Calculated properties

At the TASK level, SiN2 in P-6m2 shows an excess of the minimum direct energy gap over Eg (DFT, TASK functional) of 1.24 eV. According to TASK, Ag2Cs5PO4 in P-42m, #111 has an excess of the minimum direct energy gap over Eg (DFT, TASK functional) of 0.00 eV. According to TASK, Mg2ZnP2 in P3m1 has an excess of the minimum direct energy gap over Eg (DFT, TASK functional) of 0.48 eV. According to TASK, SnMo2O8 in P213 has an excess of the minimum direct energy gap over Eg (DFT, TASK functional) of 0.07 eV. According to TASK, AlZnY2SiAsO2 in R3m, #160 has an excess of the minimum direct energy gap over Eg (DFT, TASK functional) of 0.45 eV. According to TASK, Ge4SeS3 in P-1, #2 has an excess of the minimum direct energy gap over Eg (DFT, TASK functional) of 0.00 eV. According to TASK, GaAs5 in Pna21, #33 has an excess of the minimum direct energy gap over Eg (DFT, TASK functional) of 0.00 eV.